formula & symmetry & system & theory & remark & surface energy σ [J m-2] \\
\hline
rutile germanium oxide(100) surface & - & 11.1 Å thick film & MACE-MPA-0 (machine-learned potential) & - & 0.90 \\
HfMg$_{3}$N$_{6}$Ti$_{2}$(010) surface & C2/m, No. 12 & 4.6 Å thick film & optB88-vdW & doubtful: it includes the strain energy of another functional's geometry & 3.09 \\
InMgScZn(110) surface & F-43m, No. 216 & 7.2 Å thick film & DFT-PBEsol & - & 1.00 \\
Pd$_{4}$Te(001) surface & P-42$_{1}$c, No. 114 & 11.5 Å thick film & vdW-DF2 & doubtful: it includes the strain energy of another functional's geometry & 0.59 \\
Au$_{3}$Mg$_{2}$Ti(110) surface & P4/mmm, No. 123 & 4.5 Å thick film & MACE-MPA-0 (machine-learned potential) & - & 0.92 \\
Al$_{5}$CuNi$_{2}$(11-20) surface & R3m, No. 160 & 5.6 Å thick film & EAM (force field) & - & 1.27 \\
Au$_{2}$Pd$_{6}$Pt(100) surface & C2/m, No. 12 & 16.7 Å thick film & MACE-MPA-0 (machine-learned potential) & - & 1.46 \\
CdPb$_{3}$S$_{4}$(100) surface & Imm2, No. 44 & 4.1 Å thick film & DFT-PBEsol & - & 0.25 \\
cesium hexachlororuthenate(110) surface & Fm-3m, No. 225 & 7.2 Å thick film & DFT-r2SCAN & doubtful: the reference from which the result counts may be unsound & 0.10 \\
Cd$_{3}$O$_{2}$S(010) surface & Cc, No. 9 & 17.0 Å thick film & MACE-MPA-0+D3(BJ) (machine-learned potential) & - & 0.68 \\
In$_{2}$Rh$_{2}$Sn(100) surface & P4/mbm, No. 127 & 10.6 Å thick film & DFT-PBEsol & - & 1.38 \\
Ge$_{3}$Ru$_{4}$Ti(100) surface & I4/mmm, No. 139 & 6.4 Å thick film & MACE-MPA-0 (machine-learned potential) & - & 1.59 \\